PBEsol ΔSCF on r²SCAN+rVV10 geometries predicts that an N atom (in a molecule with no bond to the surface; bonded to 3 C; one of 2 alike) of intact adsorbed 1,3-dimethylimidazol-2-ylidene on Si(100)-(2×1), with one OH and one H on each dimer, and every OH on the same side of the row (coverage 0.85 per nm²) (remark: the surface is metastable, as it has a lower form; at best metastable, as a reacted form is lower; less sure, as electrons probably drifted into a level that the hole pulls down) has a N 1s binding energy (referenced to the vacuum level of the adsorbate-free surface, calibrated to one measured line) of 406.16 eV. RPBE ΔSCF on r²SCAN+rVV10 geometries predicts that an N atom (bonded to O and Co, and to 2 Cu of the surface) of intact adsorbed Co(CO)3(NO) on clean Cu(111) (θ = 1.14 nm⁻²) (remark: its lab check passed, but had no case like this) has an EB(N 1s) (EF = 0, calibrated to one experimental line) of 398.47 eV. PBEsol ΔSCF on r²SCAN+rVV10 geometries gives a surface N atom (bonded to 2 Si, and to Si of the adsorbate; 0.2 Å below the adsorbate-free surface's top heavy atom; N-Si 1.76 Å, N-adsorbate Si 1.70 Å) beside reacted Si2H6 (split into SiH2 (on N and Si), H (on Si) and SiH3 (on N and Si)) on bare β-Si3N4(0001) (coverage 0.67 per nm²) (remark: its lab check passed, but had no case like this; the surface is metastable, as it has a lower form; other products may be lower) a N 1s binding energy (referenced to the vacuum level of the adsorbate-free surface, calibrated to one measured line) of 403.68 eV and a N 1s core-level shift with respect to the substrate line of 0.87 eV. RPBE ΔSCF on r²SCAN+rVV10 geometries gives an N atom (in C6H18HfN3; bonded to 2 C and Hf) of the adsorbed product of the step Hf(NMe2)4 → Hf(NMe2)3* + NMe2* on bare Ta(110) (coverage 0.81 per nm²) (remark: its lab check passed, but had no case like this; the product may have lower forms; the hole is probably overscreened in this small cell; a charge-transfer final state, so the main line may lie higher) an EB(N 1s) (EF = 0, calibrated to one experimental line) of 398.21 eV. PBEsol ΔSCF on r²SCAN+rVV10 geometries gives an N atom (in NH2; bonded to 2 H, and to 2 W of the surface; one of 2 alike) of the adsorbed product of the step N2H4 → NH2* + NH2* (N2H4 dissociates at its N-N bond) on clean W(110) (θ = 0.88 nm⁻²) (remark: its lab check passed, but had no case like this; the product may have lower forms) an EB(N 1s) (EF = 0, calibrated to one experimental line) of 398.39 eV. PBEsol ΔSCF on r²SCAN+rVV10 geometries predicts that a surface N atom (bonded to 2 Al, and to C of the adsorbate; 0.1 Å above the adsorbate-free surface's top heavy atom) beside intact adsorbed W(CO)6 on bare AlN (10-10) substrate (θ = 1.08 nm⁻²) (remark: its lab check passed, but had no case like this; at best metastable, as a reacted form is lower; a bond of the surface opens) has a N 1s binding energy (referenced to the vacuum level of the adsorbate-free surface, calibrated to one measured line) of 401.74 eV and a N 1s core-level shift with respect to the substrate line of 0.38 eV. r²SCAN ΔSCF on r²SCAN+rVV10 geometries gives an N atom (in C6H18N3Zr; bonded to 2 C and Zr; one of 2 alike) of the adsorbed product of the step O-H* + Zr(NMe2)4 → O-Zr(NMe2)3* + HNMe2 on chlorinated α-phase Al2O3(0001) bearing 5.1 terminal chlorine (Cl) and 5.1 bridging OH groups per nm² (θ = 0.73 nm⁻²) (remark: its lab check passed, but had no case like this; the product may have lower forms) a N 1s binding energy (referenced to the vacuum level of the adsorbate-free surface, calibrated to one measured line) of 404.91 eV. HSE06 ΔSCF on r²SCAN+rVV10 geometries predicts that an N atom (bonded to 2 C and Zr, and to Hf of the surface) of intact adsorbed ZrCp(NMe2)3 on fluorinated monoclinic HfO2(-111) surface (18.3 F/nm²) (θ = 0.76 nm⁻²) (remark: its lab check passed, but had no case like this; the surface is metastable, as it has a lower form; partly dissociated, with a bond stretched by over 18%; a bond of the surface opens) has a N 1s binding energy (referenced to the vacuum level of the adsorbate-free surface, calibrated to one measured line) of 405.58 eV.